First-principles data

crystal & space group & theory & width of the clear window above the lowest plasmon [eV] & width of the hyperbolic range of photon energy [eV] & chroma C* & lightness L* & redness a* & yellowness b* \\
\hline
HfNaS$_{2}$ & R$\bar{3}$m & r2SCAN & 0.98 & 1.30 & 25 & 39 & 19 & -15 \\
MoI$_{2}$F$_{6}$ & Cmmm & r2SCAN & 1.26 & 2.81 & 1 & 65 & 1 & 0.00 \\